{"formula": "cubic LaAlO3", "sg": "Pm-3m", "experiment": "LaAlO3 (amorphous): band gap = 5.6 eV", "xc": "HSE06@PBE", "calculated E_gap [eV]": 5.16}